Task: estimate the r²SCAN result for PtAg2Au6 (space group #12).
Answer: EFG V_zz (Ag) 1.18 ×10²¹ V/m² and electric field gradient asymmetry η at the silver nucleus 0.33

Task: estimate the r²SCAN result for La8ZnGa2 (space group #12).
Answer: CIELAB lightness L* 85, CIE 1976 a* coordinate 0.00, colour coordinate b* 0.00 and C* (CIELAB color) 0.00

Q: What does r²SCAN give for Ti8In2Sb (space group #12)?
A: The V/N is 18 A^3/atom.

Q: What does HSE give for Cs3TlCo2Br8 (space group #164)?
A: The calculated band-gap energy is 3.8 eV.